Computed values

TiO2-OI (Pbca), (111) surface by DFT-r2SCAN => surface energy 0.95 J/m² [lab value: TiO2 (brookite, Pbca): mean surface energy = 1 J/m² (calorimetry)]
Hf₂CN (P4/mmm, tetragonal) by DFT-r2SCAN => electrical resistivity due to phonon scattering at room temperature in the direction of highest conductivity, calculated with r²SCAN 11.00 uOhm cm, resistivity anisotropy ρ_max/ρ_min (r2SCAN) 1.17, phonon contribution to the resistivity at 77 K (Ziman formula, r2SCAN meta-GGA) 1.29 uOhm cm, temperature coefficient of the phonon-limited resistivity at room temperature in r2SCAN 0.451 % per K, electron transport lifetime τ_tr at room temperature (Drude model, r2SCAN) 9.2 fs, ħω_p (r²SCAN) 6.59 eV
Zn₂AuInTe₄ (zinc gold indium telluride) (I-4, tetragonal) by strained cells' levels (r2SCAN, without spin-orbit coupling) => hole deformation potential 2.3 eV
Li-Nb-Zn compound LiNbZn₆ (Fm-3m, cubic) by DFT-r2SCAN => E_f -0.16 eV atom⁻¹
CuBe2BSe4 (I-42m), (103) surface by DFT-r2SCAN => surface energy 0.64 J/m²
HgCd₃GeTe₆ (Cc, monoclinic), temperature: 300 by Boltzmann equation in PBEsol => average lattice thermal conductivity at room temperature from the Boltzmann transport equation (PBEsol) 0.34 W/(m·K), lowest directional κ_L at room temperature from the PBEsol phonon Boltzmann transport equation 0.32 W/(m·K), PBEsol-BTE phonon thermal conductivity anisotropy factor (maximum/minimum) at room temperature 1.12, mean relative phonon linewidth at room temperature (BTE, PBEsol) 4.63 %, coherence fraction κ_C/κ_L at room temperature (PBEsol, BTE) 30.59 %
SrLaTiMoO₆ (Pc, monoclinic) by r2SCAN+U => B_0 180 GPa
LaHS (P6₃/mmc, hexagonal) by DFT-r2SCAN => mean atomic volume 18.2 A^3/atom